When K2Sb(SO4)F3 (P212121) is calculated with r²SCAN, the EFG tensor eigenvalue Vzz for Sb is -32.5 ×10²¹ V/m², the η of the EFG at Sb is 0.10, the size of the Sb NMR quadrupolar coupling CQ is 427 MHz, the Sb NQR frequency ν_NQR (highest line) is 128 MHz, the EFG tensor eigenvalue Vzz for S is -2.20 ×10²¹ V/m² and the η of the EFG at S is 0.96.
When monoclinic Ir2CoLa8 (No. 12) is calculated with r²SCAN, the EFG tensor eigenvalue Vzz for Co is 8.02 ×10²¹ V/m², the η of the EFG at Co is 0.30, the size of the Co NMR quadrupolar coupling CQ is 81.5 MHz and the Co NQR frequency ν_NQR (highest line) is 17.3 MHz.
We ran r²SCAN on monoclinic SnCuYSe3 (No. 11) and found that its EFG tensor eigenvalue Vzz for Sn is -5.99 ×10²¹ V/m² and its η of the EFG at Sn is 0.39.
We ran r2SCAN+rVV10 on orthorhombic aluminum thiophosphate (AlPS4) (No. 23) and found that its EFG tensor eigenvalue Vzz for S is 18.1 ×10²¹ V/m², its η of the EFG at S is 0.52, its size of the S NMR quadrupolar coupling CQ is 30.3 MHz and its S NQR frequency ν_NQR (highest line) is 15.8 MHz.
When langasite-type SNGS is calculated with r²SCAN, the EFG tensor eigenvalue Vzz for Si is -2.65 ×10²¹ V/m² and the η of the EFG at Si is 0.00.
We ran r²SCAN on monoclinic Au3Pt2Pd2 (No. 12) and found that its EFG tensor eigenvalue Vzz for Pd is -2.02 ×10²¹ V/m², its η of the EFG at Pd is 0.56, its size of the Pd NMR quadrupolar coupling CQ is 32.3 MHz and its Pd NQR frequency ν_NQR (highest line) is 9.18 MHz.
When VRuRh4 (Cmmm) is calculated with r²SCAN, the EFG tensor eigenvalue Vzz for V is 0.48 ×10²¹ V/m², the η of the EFG at V is 0.46, the size of the V NMR quadrupolar coupling CQ is 0.609 MHz, the V NQR frequency ν_NQR (highest line) is 0.128 MHz, the EFG tensor eigenvalue Vzz for Ru is -2.96 ×10²¹ V/m² and the η of the EFG at Ru is 0.28.
When PuP2O6F2 (C2/m) is calculated with r2SCAN+rVV10, the EFG tensor eigenvalue Vzz for P is 5.75 ×10²¹ V/m², the η of the EFG at P is 0.02, the EFG tensor eigenvalue Vzz for F is 17.2 ×10²¹ V/m² and the η of the EFG at F is 0.03.
When tetragonal Pd6FeMn (No. 123) is calculated with r²SCAN, the EFG tensor eigenvalue Vzz for Mn is 0.24 ×10²¹ V/m², the η of the EFG at Mn is 0.00, the size of the Mn NMR quadrupolar coupling CQ is 1.95 MHz, the Mn NQR frequency ν_NQR (highest line) is 0.585 MHz, the EFG tensor eigenvalue Vzz for Fe is -0.26 ×10²¹ V/m² and the η of the EFG at Fe is 0.00.
When bulk Janus 3R-molybdenum sulfide selenide is calculated with r2SCAN+rVV10, the EFG tensor eigenvalue Vzz for Mo is -7.12 ×10²¹ V/m², the η of the EFG at Mo is 0.00, the size of the Mo NMR quadrupolar coupling CQ is 3.79 MHz, the Mo NQR frequency ν_NQR (highest line) is 1.14 MHz, the EFG tensor eigenvalue Vzz for Se is -10.7 ×10²¹ V/m² and the η of the EFG at Se is 0.00.
When TlCrWO6 (P312) is calculated with r2SCAN+U, the EFG tensor eigenvalue Vzz for Tl is -1.81 ×10²¹ V/m², the η of the EFG at Tl is 0.00, the EFG tensor eigenvalue Vzz for Cr is -0.187 ×10²¹ V/m², the η of the EFG at Cr is 0.00, the size of the Cr NMR quadrupolar coupling CQ is 0.679 MHz and the Cr NQR frequency ν_NQR (highest line) is 0.340 MHz.
When orthorhombic C4H8AgNO2S (No. 19) is calculated with r2SCAN+rVV10, the EFG tensor eigenvalue Vzz for S is -23.4 ×10²¹ V/m², the η of the EFG at S is 0.69, the size of the S NMR quadrupolar coupling CQ is 39.3 MHz and the S NQR frequency ν_NQR (highest line) is 21.1 MHz.
We ran r²SCAN on tetragonal Rh2ZrHf3 (No. 123) and found that its EFG tensor eigenvalue Vzz for Zr is 6.58 ×10²¹ V/m², its η of the EFG at Zr is 0.00, its size of the Zr NMR quadrupolar coupling CQ is 28.0 MHz, its Zr NQR frequency ν_NQR (highest line) is 8.40 MHz, its EFG tensor eigenvalue Vzz for Rh is -2.99 ×10²¹ V/m² and its η of the EFG at Rh is 0.00.
We ran r2SCAN+rVV10 on K4SnBr6 (R-3c) and found that its EFG tensor eigenvalue Vzz for Sn is -0.66 ×10²¹ V/m², its η of the EFG at Sn is 0.00, its EFG tensor eigenvalue Vzz for Br is 10.2 ×10²¹ V/m², its η of the EFG at Br is 0.27, its size of the Br NMR quadrupolar coupling CQ is 75.9 MHz and its Br NQR frequency ν_NQR (highest line) is 38.4 MHz.
When tetragonal ZnPdTi (No. 129) is calculated with r²SCAN, the EFG tensor eigenvalue Vzz for Ti is 2.33 ×10²¹ V/m², the η of the EFG at Ti is 0.00, the size of the Ti NMR quadrupolar coupling CQ is 13.9 MHz, the Ti NQR frequency ν_NQR (highest line) is 2.98 MHz, the EFG tensor eigenvalue Vzz for Pd is -7.40 ×10²¹ V/m² and the η of the EFG at Pd is 0.00.
When triclinic Fe2SrRbBr8 (No. 1) is calculated with r2SCAN+U+rVV10, the EFG tensor eigenvalue Vzz for Rb is 1.50 ×10²¹ V/m², the η of the EFG at Rb is 0.87, the size of the Rb NMR quadrupolar coupling CQ is 4.84 MHz, the Rb NQR frequency ν_NQR (highest line) is 2.71 MHz, the EFG tensor eigenvalue Vzz for Sr is 2.52 ×10²¹ V/m² and the η of the EFG at Sr is 0.95.
When VAgAl (P4/nmm) is calculated with r²SCAN, the EFG tensor eigenvalue Vzz for Al is -0.71 ×10²¹ V/m², the η of the EFG at Al is 0.00, the size of the Al NMR quadrupolar coupling CQ is 2.53 MHz and the Al NQR frequency ν_NQR (highest line) is 0.759 MHz.
We ran r²SCAN on hexagonal AuAgPd3Sr (No. 187) and found that its EFG tensor eigenvalue Vzz for Sr is 4.24 ×10²¹ V/m², its η of the EFG at Sr is 0.00, its size of the Sr NMR quadrupolar coupling CQ is 31.3 MHz, its Sr NQR frequency ν_NQR (highest line) is 5.21 MHz, its EFG tensor eigenvalue Vzz for Pd is 6.41 ×10²¹ V/m² and its η of the EFG at Pd is 0.69.
We ran r2SCAN+U on Li2PbCuF8 (Cmmm) and found that its EFG tensor eigenvalue Vzz for Li is 0.005 ×10²¹ V/m², its η of the EFG at Li is 0.49, its size of the Li NMR quadrupolar coupling CQ is 0.0051 MHz, its Li NQR frequency ν_NQR (highest line) is 0.0026 MHz, its EFG tensor eigenvalue Vzz for Pb is 19.3 ×10²¹ V/m² and its η of the EFG at Pb is 0.67.
When Ti6NbZn (P4/mmm) is calculated with r²SCAN, the EFG tensor eigenvalue Vzz for Nb is 0.90 ×10²¹ V/m², the η of the EFG at Nb is 0.00, the size of the Nb NMR quadrupolar coupling CQ is 6.93 MHz, the Nb NQR frequency ν_NQR (highest line) is 1.15 MHz, the EFG tensor eigenvalue Vzz for Zn is 1.75 ×10²¹ V/m² and the η of the EFG at Zn is 0.00.
When monoclinic ZrSc5As6 (No. 12) is calculated with r²SCAN, the EFG tensor eigenvalue Vzz for Zr is 0.15 ×10²¹ V/m², the η of the EFG at Zr is 0.29, the size of the Zr NMR quadrupolar coupling CQ is 0.625 MHz and the Zr NQR frequency ν_NQR (highest line) is 0.184 MHz.
We ran r²SCAN on monoclinic Bi15YO24 (No. 6) and found that its EFG tensor eigenvalue Vzz for Y is 12.7 ×10²¹ V/m² and its η of the EFG at Y is 0.12.
We ran r2SCAN+U on trigonal CrScTeO6 (No. 163) and found that its EFG tensor eigenvalue Vzz for Sc is -0.48 ×10²¹ V/m², its η of the EFG at Sc is 0.01, its size of the Sc NMR quadrupolar coupling CQ is 2.57 MHz, its Sc NQR frequency ν_NQR (highest line) is 0.550 MHz, its EFG tensor eigenvalue Vzz for Cr is 0.78 ×10²¹ V/m² and its η of the EFG at Cr is 0.01.
We ran r²SCAN on trigonal Zr3CN2 (No. 164) and found that its EFG tensor eigenvalue Vzz for C is 0.33 ×10²¹ V/m², its η of the EFG at C is 0.00, its EFG tensor eigenvalue Vzz for N is -0.26 ×10²¹ V/m², its η of the EFG at N is 0.00, its size of the N NMR quadrupolar coupling CQ is 0.130 MHz and its N NQR frequency ν_NQR (highest line) is 0.098 MHz.
When orthorhombic C7H10ClN (No. 29) is calculated with r2SCAN+rVV10, the EFG tensor eigenvalue Vzz for N is 2.28 ×10²¹ V/m², the η of the EFG at N is 0.24, the size of the N NMR quadrupolar coupling CQ is 1.13 MHz, the N NQR frequency ν_NQR (highest line) is 0.912 MHz, the EFG tensor eigenvalue Vzz for Cl is -4.16 ×10²¹ V/m² and the η of the EFG at Cl is 0.21.
We ran r²SCAN on monoclinic MgLaNaPoO6 (No. 11) and found that its EFG tensor eigenvalue Vzz for Na is -0.76 ×10²¹ V/m², its η of the EFG at Na is 0.27, its size of the Na NMR quadrupolar coupling CQ is 1.90 MHz, its Na NQR frequency ν_NQR (highest line) is 0.961 MHz, its EFG tensor eigenvalue Vzz for La is -12.9 ×10²¹ V/m² and its η of the EFG at La is 0.32.
We ran r²SCAN on Co3In2Ge2 (C2/m) and found that its EFG tensor eigenvalue Vzz for In is 10.7 ×10²¹ V/m², its η of the EFG at In is 0.87, its size of the In NMR quadrupolar coupling CQ is 200 MHz, its In NQR frequency ν_NQR (highest line) is 31.2 MHz, its EFG tensor eigenvalue Vzz for Ge is 18.0 ×10²¹ V/m² and its η of the EFG at Ge is 0.49.
We ran r2SCAN+U on rhombohedral Mn3NiO8 (No. 166) and found that its EFG tensor eigenvalue Vzz for Ni is 1.80 ×10²¹ V/m², its η of the EFG at Ni is 0.00, its size of the Ni NMR quadrupolar coupling CQ is 7.05 MHz, its Ni NQR frequency ν_NQR (highest line) is 3.53 MHz, its EFG tensor eigenvalue Vzz for Mn is -2.85 ×10²¹ V/m² and its η of the EFG at Mn is 0.30.
We ran r²SCAN on orthorhombic Al10Ru2Gd (No. 63) and found that its EFG tensor eigenvalue Vzz for Gd is -2.06 ×10²¹ V/m², its η of the EFG at Gd is 0.87, its size of the Gd NMR quadrupolar coupling CQ is 63.1 MHz, its Gd NQR frequency ν_NQR (highest line) is 35.3 MHz, its EFG tensor eigenvalue Vzz for Ru is 2.05 ×10²¹ V/m² and its η of the EFG at Ru is 0.31.
When orthorhombic PbTl2KCl5 (No. 36) is calculated with r2SCAN+rVV10, the EFG tensor eigenvalue Vzz for K is -2.43 ×10²¹ V/m², the η of the EFG at K is 0.88, the size of the K NMR quadrupolar coupling CQ is 3.55 MHz, the K NQR frequency ν_NQR (highest line) is 1.99 MHz, the EFG tensor eigenvalue Vzz for Pb is 5.37 ×10²¹ V/m² and the η of the EFG at Pb is 0.52.
When monoclinic VCuTe2 (No. 11) is calculated with r²SCAN, the EFG tensor eigenvalue Vzz for Cu is 1.56 ×10²¹ V/m², the η of the EFG at Cu is 0.63, the size of the Cu NMR quadrupolar coupling CQ is 8.29 MHz, the Cu NQR frequency ν_NQR (highest line) is 4.41 MHz, the EFG tensor eigenvalue Vzz for V is 1.80 ×10²¹ V/m² and the η of the EFG at V is 0.73.
When orthorhombic Cu10MgSc (No. 47) is calculated with r²SCAN, the EFG tensor eigenvalue Vzz for Sc is 3.42 ×10²¹ V/m², the η of the EFG at Sc is 0.08, the size of the Sc NMR quadrupolar coupling CQ is 18.2 MHz, the Sc NQR frequency ν_NQR (highest line) is 3.90 MHz, the EFG tensor eigenvalue Vzz for Mg is 1.66 ×10²¹ V/m² and the η of the EFG at Mg is 0.13.